Computed values

Si–O bond cleavage in SiH(OSiH3)2–OSiH3 (hydrogen silsesquioxane cluster model) by HF with H3O⁺ in aqueous solution, extra explicit H2O: 3, etchant: 1 mol/L, preassociated, mechanism: associative; PBE0-D3(BJ)/SMD//B3LYP-D4 (remark: this method missed its lab check; the change with temperature is unreliable); base-10 logarithm of the per-bond Eyring rate in s⁻¹ at 80 °C and a pre-associated etchant concentration of 1 mol L⁻¹: -0.7
TiO2 (anatase, 8 f.u.) with Ti partially replaced by 2 Sc and 1 Mo, minimum-energy configuration among those tried, stress σ = 0, SG Cm, ideal anatase axes a ≤ b; r²SCAN+rVV10 (remark: not checked against measurements; the cell is polar, so this may be a frozen ferroelectric's response; includes local shifts around the defects); ionic polarization P_ion (nominal charges): 2.4 μC cm⁻²
amorphous SiOₓ with x = 1.5 (modelled as Si44O66), reaction Si-O + H2O → Si-OH + H-O of one molecule with one Si-O bond, at one 1.65 Å bond picked for a low transition state, with the attacked Si bonded to 3 O and 1 Si, and the leaving O to 2 Si at an angle of 121° to the bond; r²SCAN+rVV10 (remark: barely checked against measurements; the glass is a bond-switching model; probably about 0.2 eV too low, to judge by coupled cluster on molecules; the highest of 2 saddles); energy of the transition state with respect to the separated reactants (free molecule and glass): 0.59 eV; reaction barrier measured from the molecule's most stable state beside the bond: 1.14 eV
gaseous CBr, name: bromomethylidyne radical; ωB97M-V without VV10//ωB97X-D3(BJ) (remark: not checked against measurements); isotropic static electronic polarizability: 5.06 Å^3
aqueous conversion of [Hf(C2H3O2)(OH)3(H2O)2] (distorted octahedral, singlet, ligand bound by 1 carboxyl O) to [Hf(C2H3O2)(OH)3(H2O)2] (pentagonal bipyramidal, singlet, ligand bound by 2 carboxyl O), ligand, in any protonation state: acetate; r²SCAN-D4/SMD//B3LYP-D4 with no outer waters (remark: not checked against measurements); standard Gibbs energy change at 25 °C: 8.9 kJ mol⁻¹
4H-SiC (P63mc) with Ga on 2.78% of the Si sites (1.3×10²¹ cm⁻³), periodic array of neutral dopants, site beside 4 C (hexagonal), at the undoped r2SCAN lattice, site symmetry 3m, no spin-orbit coupling; r2SCAN meta-GGA (remark: not checked against measurements; another form is close in energy, and other methods may prefer it); energy shift upon doping of the lowest component of the split valence band maximum: -0.360 eV; spectral weight carried by the lowest component of the split valence band maximum: 18 %; energy of the second-lowest VBM-derived level in the doped crystal relative to the undoped VBM: 0.158 eV; spectral weight of the second-lowest sublevel of the split valence band edge: 80 %
breaking of the Si-O bond in Si(OH)3-OB(OH)3⁻ (a model cluster for borosilicate glass) by HF2⁻ in aqueous solution, extra explicit waters: 3, etchant: 1 M, mechanism: associative, path: alternative to the lowest found; LC-ωPBE-D3(BJ)/SMD//B3LYP-D4 (remark: this method missed its lab check; continuum solvation is poor at so high a charge); Gibbs free energy of activation ΔG‡ at 25 °C for the greatest climb from the reactants or any previously reached minimum: 65.2 kJ mol⁻¹
low-density a-InGaZnO4 model with ρ = 5.24 g·cm⁻³, O atom (neighbours Ga at 1.88 Å (which has 4 O), Zn at 2.01 Å (4 O), Zn at 2.02 Å (4 O), Zn at 2.14 Å (4 O)), melt-quench model no. 8, without defects; LAK ΔSCF on r²SCAN geometries (remark: not checked against measurements; a learned potential made the glass); O 1s XPS binding energy shift vs. the mean over O atoms in the defect-free film: 0.29 eV
thermal ALD of RhAl on Al/Rh-terminated RhAl(110) from [RhCl(CO)2]2, then AlH(CH3)2, doses: 10 Pa for 2 s then 100 Pa for 10 s, with 5 s purges; a mean-field microkinetic model on optB88-vdW//rev-vdW-DF2 (worse than guessing on published processes) (remark: this model missed its lab check; growth from the precursor alone may be false; the model has no sink for the precursor's carbon, so any that stays limits growth; self-limited growth, off the film's composition, with solid C favoured); net areal density of Al atoms added per cycle at 100 °C: 0.61 atoms/nm²; net areal density of Rh atoms added per cycle at 100 °C: 2.8 atoms/nm²; net areal density of Al atoms added per cycle at 200 °C: 0.57 atoms/nm²; net areal density of Rh atoms added per cycle at 200 °C: 20 atoms/nm²
lone calcium adatom on suspended monolayer graphene with a subnanometre pore of one missing C6 ring, its 6 rim atoms replaced by oxygen, at its adsorption site; r²SCAN+rVV10 (remark: the spin state depends on the k-mesh); Hirshfeld-partitioned spin magnetization on Ca: 0.71 μ_B; spin moment of the whole cell (N↑ − N↓): 1.53 μ_B
first intermediate in the aqueous cleavage of the Si-Ge bond of Si(GeH3)2(OH)-GeH3 (a cluster model of SiGe) by F⁻, 3 further explicit waters, etchant at 1 mol/L, associative path; at this point: adduct; ωB97M-V/SMD//B3LYP-D4; Wiberg bond index of the Si–Ge bond to the leaving group: 0.75; intrinsic atomic orbital (IAO) charge on the Si center: 0.88 e; charge of the departing Ge atom in the intrinsic atomic orbital basis: 0.00 e; bond order (Wiberg) of the new Si–F linkage: 0.36
RuCl2(CO)(a) → RuCl(CO)(a) + Cl(a) on the (110) face of CsCl-prototype RuSi terminated by both Ru and Si; harmonic transition-state theory on rev-vdW-DF2 (remark: this method missed its lab check on barriers; the saddle has no imaginary mode on a rigid slab); log10(k1/s⁻¹), forward step, T = 200 °C: 10.8; log10(k1/s⁻¹), forward step, T = 300 °C: 11.2; log10(k1/s⁻¹), forward step, T = 400 °C: 11.5; log10 of the reverse rate constant in s⁻¹ at 300 °C, per site at unit coverages: 11.4
first transition state in the aqueous cleavage of the Si-Si bond of Si(SiH3)2(OH)-SiH3 (a cluster model of silicon) by NH3, 3 further explicit waters, etchant at 1 mol/L, direct path with no adduct; at this point: Si-N forms and Si-Si breaks; B3LYP-D4/C-PCM; Si–Si_LG distance (LG: leaving group): 3.596 angstrom; imaginary frequency (absolute value): 68 1/cm; length of the partially formed Si-N bond: 1.886 angstrom; angle of the bond being formed to the leaving-group bond: 169 degrees
c-indium oxide, diffusion of interstitial Br, path: the lowest for long-range travel, charge +1; GGA-PBEsol (remark: a rival form or path lies close; not checked against measurements); migration volume (positive if pressure raises the barrier): 0.4 Å^3; lowest slope of migration energy vs. tensile biaxial strain in the (001) plane among hop orientations: -77 meV/%; rate of change of the diffusion barrier with equibiaxial tensile strain in the (001) plane, highest value over orientations: 97 meV/%; min. dE_m/dε over orientations (uniaxial stress ∥ [110], tensile ε > 0): -51 meV/%; largest (most positive) strain coefficient of the migration energy among orientations, under uniaxial tension along [110]: 61 meV/%
F adatom on Mo(321) precovered with 16.2 Si atoms per nm², lateral cell area: 1.11 nm²; r²SCAN+rVV10//rev-vdW-DF2 (remark: the same calculation in rev-vdW-DF2 missed its lab check on clean surfaces; the surface itself rearranges); adsorption energy, with more negative values meaning stronger binding: -5.06 eV; adsorption energy relative to that on the clean surface (positive = destabilized): 0.74 eV
amorphous oxide with a metal composition of In:Ga:Zn = 3:1:2, O atom (bonded to 1 In, 2 Ga and 1 Zn at 1.90 to 2.11 Å), melt-quench model no. 2, without defects; LAK on r²SCAN geometries (remark: such values missed their lab check; a learned potential made the glass); C_Q (e²qQ/h) of ¹⁷O: 3.06 MHz
atomic H adsorbed on graphite(0001), at an adsorbate coverage of 0.77 per square nanometre; r²SCAN+rVV10; minimum H-C distance between adsorbate H and surface C: 1.12 angstrom
single gas-phase pair of neutral Kr and I atoms, lowest-energy state found, classical scattering from the repulsive branch, Kr incident on I at rest, as a function of laboratory energy; scalar-relativistic r²SCAN (remark: not checked against measurements); nuclear contribution to the stopping cross section at 166 eV: 452 eV Å²; nuclear contribution to the stopping cross section at 498 eV: 818 eV Å²; nuclear contribution to the stopping cross section at 1660 eV: 1470 eV Å²; nuclear contribution to the stopping cross section at 4981 eV: 2300 eV Å²
gaseous AsO2F⁺, doublet, cation of: fluorodioxoarsenic; ωB97X-D3(BJ); zero-point vibrational energy: 0.214 eV
the aqueous equilibrium C6H5N3 ⇌ C6H4N3⁻ + H⁺, ligand, in any protonation state: benzotriazole; DLPNO-CCSD(T)/CBS//B3LYP-D4 plus ωB97M-V/SMD solvation with no outer waters and a literature proton hydration energy (remark: the same calculation in ωB97M-V/SMD missed its lab check; the method's mean absolute error on like measurements is 3.2 log units); pKa (25 °C): 11.8
HZO (P21), As dopant on an O site (AsO), ordered alloy, 2a site coordinated by 2 Zr, 1 Hf and 1 O at an average distance of 2.21 Å; HSE06 hybrid DFT (remark: not checked against measurements); q_max (stable charge states): 7 e; lowest stable charge state q: -1 e
clean (110) surface of NiAl, C atom (bonded to 3 H and N; one of 8 alike) of intact adsorbed Sn(NMe2)4, surface concentration Γ = 1.08 nm⁻²; RPBE ΔSCF on r²SCAN+rVV10 geometries (remark: not checked against measurements; partly dissociated, with a bond stretched by over 18%); C 1s binding energy shift with respect to C bound to 3 H and one N in gas-phase TDMASn after adding the work function of the adsorbate-free surface: -1.11 eV
the gas-phase dissociative ionization e⁻ + MoOCl → MoO + Cl⁺ + 2 e⁻; ωB97M-V//ωB97X-D3(BJ) (remark: not checked against measurements); minimum energy thermochemically required for the reaction at 0 K: 17.72 eV
rhombohedral InGaZnO4 (R3m) with W substituting for 25% of the Ga (3.1×10²¹ dopants per cm³), crystalline, separate Ga and Zn layers, periodic dopants (q = 0, site sym. m), undoped r2SCAN cell, w/o SOC; HSE06 on r²SCAN geometries (remark: not checked against measurements; another form is close in energy, and other methods may prefer it; dopant states pin the Fermi level, so the carrier count is an estimate); W character at the bottom of the conduction band: 16 %; Ec(minority spin) − Ec(majority spin): 0.718 eV
reaction Ti(CH3CH(CH3)O)3(NH)* → Ti(CH3CH(CH3)O)2(NH)* + CH3CH(CH3)O* on N/Ti-terminated TiN(100); rev-vdW-DF2 (remark: this method puts whole depositions too far uphill); ΔEr (each adsorbed species calculated separately): 0.92 eV
single gas-phase pair of neutral Nb and Re atoms, lowest-lying state found, measured from the free-atom dissociation limit; scalar-relativistic Hartree-Fock (remark: not checked against measurements; lacks spin-orbit coupling, which matters here); interatomic potential energy U(r) at r = 1.1 Å: 135.6 eV; interatomic potential energy U(r) at r = 1.2 Å: 82.13 eV; interatomic potential energy U(r) at r = 1.3 Å: 49.48 eV; interatomic potential energy U(r) at r = 1.4 Å: 29.59 eV; interatomic potential energy U(r) at r = 1.5 Å: 17.74 eV; interatomic potential energy U(r) at r = 1.6 Å: 10.90 eV
single Na atom on free-standing graphene with a divacancy whose rim is decorated with one H on each of its 4 atoms, TS for passing through the sheet; r²SCAN+rVV10 (remark: the spin state depends on the k-mesh); Hirshfeld-partitioned spin magnetization on Na: 0.01 μ_B; spin moment of the whole cell (N↑ − N↓): 0.99 μ_B
gas-phase reaction Hf(SiMe3)4 → Hf(SiMe3)3 + SiMe3; ωB97M(2)//PBE0-D3(BJ) (remark: not checked against measurements); BDE_298: 264.7 kJ mol⁻¹
Al(C2H5)3Cl(ads) → Al(C2H5)2Cl(ads) + C2H5(ads) on Al3Ti(110) with Al termination; rev-vdW-DF2 (remark: this method puts whole depositions too far uphill); ΔEr (each adsorbed species calculated separately): -0.31 eV
cubic rocksalt (B1) GaN with zinc and titanium substituting 12.5% and 12.5% of the cations, respectively, no applied stress, one SQS realization with cell contents Ga36Zn6Ti6N48; r²SCAN+rVV10; effective number of nearest neighbors of N: 5.9; average first-shell bond length of N: 2.109 angstrom
gas-phase MoCl5(NH2) fragmentation yielding MoCl5 and NH2; ωB97M-V//ωB97X-D3(BJ) (remark: not checked against measurements); energy required to break the bond at T = 0 K: 1.23 eV
La substituting for Hf in a TiN(001)/monoclinic HfO2(010)/TiN(001) stack carrying 3.7 extra O atoms per nm², 7-fold O-coordinated site in m-HfO2, 10.8 Å from the electrode's outermost plane at interface 2, 9.4×10¹³ cm⁻²; r2SCAN meta-GGA (remark: one site in one model); defect charge state q at the Fermi level of the electrode: -1 e; number of electrons transferred from the defect to the electrode (Bader): -0.41; net Bader charge of the La atom: 2.14 e; distance from the La atom to its nearest bonded neighbour, O: 2.24 angstrom